According to r2SCAN, Rb3GaAs2 [Ibam] has a magnetic moment of 0.00 μB per atom.

According to r2SCAN, MgNiF6 [R-3, No. 148] has a volume of 11.0 Å³ per atom.

At the PBEsol level, Ir/Ni1/Co2/Cu1/Au1 at −1% strain shows a strain energy of magnet and cap of 2.13 J/m².

According to HSE06, ZnGa2HfN4 [P3m1, No. 156] has a computed band gap of 3.12 eV.